Calculated properties

Task: estimate the hybrid DFT (HSE06) result for ThSiO4 [I41/a].
Answer: calculated minimum direct energy gap 6.88 eV